First-principles data

formula & space group & case & method & phonon-limited resistivity at 300 K [μΩ cm] \\
\hline
tetragonal YAg$_2$In$_4$ & P4/mmm, no. 123 & on the lattice of ScAg2In4 & DFT (PBEsol) & 18 \\